An O atom (bonded to O, and to Si of the surface; one of 2 alike) of intact adsorbed O3 on (100)-oriented Si₀.₅Ge₀.₅ in the 2×1 dimer reconstruction with one chemisorbed H at every dimer atom (coverage = 0.82/nm2) was studied in r2SCAN ΔSCF on r2SCAN+rVV10 geometries (remark: one random arrangement of the alloy; at best metastable, as a reacted form is lower; a bond of the surface opens; less sure, as electrons probably drifted into a level that the hole pulls down), where its O 1s core-electron binding energy (CEBE) from the adsorbate-free substrate's vacuum level on a scale anchored to one measured line equals 536.96 eV. WCp2 adsorbed on W(110) was studied in rev-vdW-DF2 (remark: this method missed its lab check), where its formation energy w.r.t. W(s) + CH₄(g) + H₂(g) equals 8.27 eV.